Relaxed structures from a DFT study of Y on Al's site next to Zr on Al's site in Al2O3 (R-3c)

They can include metastable forms, forms that only their symmetry keeps from distorting, and reference structures, such as a clean host or a free molecule. Many lattices were held, and may come from another functional. Learned potentials proposed many of the starting structures, and made any amorphous part.

A supercell with the defect (74 Al, 114 O, 1 Y and 1 Zr atoms, charge -1, net moment 2 μB), relaxed in HSE06:
190
Lattice="4.7596 10.9917 -4.3321 7.1393 -9.6178 -4.3321 -11.8989 -1.374 -4.3321" pbc="T T T"
Al -0.025 -0.028 -11.077
Al 2.272 1.372 -10.676
Al -0.012 -2.753 -10.602
Al -2.349 1.409 -10.583
O 3.863 1.136 -10.021
O 3.931 -1.376 -9.865
O 6.324 -0.109 -9.885
O -0.921 -4.122 -9.761
O 1.625 -2.889 -9.756
O -0.755 -1.273 -9.764
O 1.396 -0.02 -9.782
O 1.624 2.862 -9.756
O -3.1 5.388 -9.753
O -3.107 -5.389 -9.748
O -3.099 -2.865 -9.746
O -3.262 0.018 -9.72
O -0.733 1.266 -9.739
O -3.097 2.878 -9.73
O -0.928 4.128 -9.739
Zr 4.776 2.699 -8.955
Al -4.749 -5.503 -8.891
Al -0.011 -5.498 -8.905
Al -2.377 -1.379 -8.893
Al 2.326 -1.395 -8.945
Al 7.186 -1.427 -8.924
Al -4.734 2.787 -8.856
Al -0.008 2.753 -8.895
Al -2.39 6.875 -8.92
Al -4.779 8.212 -8.463
Al -4.761 -8.241 -8.435
Al -2.391 -4.116 -8.439
Al 2.38 -4.127 -8.423
Al -4.756 0.026 -8.371
Al -0.01 -0.001 -8.423
Al 9.525 -0.003 -8.434
Al -2.375 4.13 -8.418
Al 2.345 4.156 -8.426
Y 4.764 0.081 -8.297
O -4.078 9.694 -7.708
O -3.875 -9.633 -7.606
O -6.383 -8.342 -7.563
O -1.7 -8.336 -7.637
O -4.043 -6.751 -7.588
O -6.218 -5.494 -7.57
O -1.468 -5.47 -7.631
O 3.309 -5.494 -7.574
O 5.496 -4.265 -7.571
O -4.034 -4.228 -7.584
O 0.727 -4.244 -7.579
O 7.952 -2.681 -7.603
O -6.412 -2.632 -7.585
O -1.674 -2.639 -7.583
O 3.108 -2.627 -7.592
O -3.836 -1.366 -7.572
O 0.842 -1.429 -7.608
O 10.446 -1.378 -7.59
O -6.412 -0.113 -7.564
O -1.653 -0.113 -7.577
O 7.882 -0.114 -7.578
O 0.677 1.505 -7.566
O 10.252 1.482 -7.587
O -1.473 2.758 -7.57
O -4.02 4.013 -7.562
O 0.702 4.022 -7.578
O -6.419 5.606 -7.577
O -1.651 5.604 -7.582
O 3.108 5.629 -7.58
O -3.857 6.826 -7.634
O 0.916 6.882 -7.575
O -6.421 8.117 -7.597
O -1.671 8.109 -7.626
O 0.724 -6.777 -7.55
O 5.845 -1.591 -7.528
O 2.807 -0.107 -7.545
O -4.011 1.496 -7.53
O -6.208 2.765 -7.541
O 3.199 2.822 -7.459
O 8.128 2.776 -7.546
O 5.583 4.137 -7.467
O 5.689 1.686 -7.3
Al -2.403 -6.835 -6.769
Al -2.448 9.57 -6.806
Al -7.128 -6.861 -6.727
Al 2.423 -6.879 -6.733
Al -0.031 -2.761 -6.746
Al 4.762 -2.789 -6.724
Al 9.547 -2.764 -6.746
Al -4.76 -2.745 -6.741
Al -7.135 1.379 -6.727
Al -2.372 1.374 -6.726
Al 2.31 1.421 -6.694
Al -4.769 5.492 -6.74
Al -0.002 5.501 -6.735
Al 4.769 5.543 -6.719
Al 7.266 1.386 -6.647
Al 2.421 -9.666 -6.283
Al -4.784 -5.48 -6.252
Al 0 -5.477 -6.269
Al 4.788 -5.493 -6.252
Al -7.142 -1.378 -6.262
Al -2.385 -1.37 -6.254
Al 2.328 -1.363 -6.265
Al -9.518 2.744 -6.254
Al -0.024 2.76 -6.251
Al -2.392 6.833 -6.279
Al 2.384 6.86 -6.268
Al 7.15 6.876 -6.256
Al 7.163 -1.416 -6.243
Al -4.753 2.744 -6.229
Al 4.84 2.805 -6.151
O -1.084 -6.701 -5.501
O -8.07 -2.762 -5.453
O -10.264 -1.494 -5.46
O 4.039 -1.46 -5.46
O 4.071 -9.749 -5.425
O 1.924 -8.124 -5.449
O 6.411 -8.132 -5.416
O 3.913 -6.821 -5.388
O -3.183 -5.566 -5.401
O 1.658 -5.606 -5.408
O 6.43 -5.605 -5.414
O -5.502 -3.997 -5.426
O -0.735 -3.991 -5.426
O 4.035 -4.001 -5.418
O 6.227 -2.773 -5.371
O -3.309 -2.745 -5.422
O 1.451 -2.747 -5.422
O -5.49 -1.481 -5.421
O -0.74 -1.482 -5.414
O -7.866 0.112 -5.431
O -3.102 0.112 -5.421
O 1.622 0.117 -5.372
O 6.449 0.094 -5.381
O -10.446 1.366 -5.429
O -5.685 1.374 -5.405
O -0.93 1.375 -5.409
O 3.84 1.377 -5.412
O -7.866 2.633 -5.414
O -3.101 2.64 -5.4
O 1.614 2.636 -5.374
O -5.492 4.224 -5.397
O -0.733 4.23 -5.405
O 4.048 4.257 -5.37
O -3.31 5.473 -5.416
O 1.467 5.48 -5.426
O 6.236 5.539 -5.363
O -0.724 6.724 -5.426
O 4.032 6.762 -5.417
O 1.685 8.34 -5.422
O 6.402 8.356 -5.433
O 3.85 9.61 -5.425
O 6.465 2.677 -5.266
Al 4.768 -8.244 -4.572
Al -2.39 -4.115 -4.582
Al 2.38 -4.112 -4.574
Al -9.52 -0.022 -4.617
Al -4.753 0.005 -4.577
Al -0.013 -0.001 -4.564
Al 4.774 0.006 -4.573
Al -2.378 4.116 -4.562
Al 2.384 4.12 -4.565
Al 4.756 8.239 -4.579
Al 2.432 -6.841 -4.061
Al -4.766 -2.744 -4.096
Al -0.002 -2.742 -4.103
Al 4.772 -2.746 -4.091
Al -7.153 1.365 -4.083
Al -2.372 1.373 -4.095
Al 2.372 1.367 -4.077
Al 0.01 5.484 -4.087
Al 4.772 5.493 -4.074
O -1.647 -2.86 -3.26
O 3.114 -2.846 -3.27
O -3.994 -1.262 -3.291
O 0.721 -1.266 -3.261
O -6.212 -0.007 -3.257
O -1.451 -0.002 -3.252
O 3.306 -0.001 -3.257
O -4.005 1.259 -3.284
O 3.134 -5.352 -3.241
O 0.932 -4.093 -3.247
O 0.721 1.262 -3.239
O -1.641 2.852 -3.247
O 3.113 2.854 -3.246
O 0.93 4.117 -3.245
O 3.124 5.37 -3.24
Al -2.362 -1.385 -2.415
Al 2.373 -1.37 -2.43
Al 0.005 2.744 -2.408
Al -0.007 0 -1.933
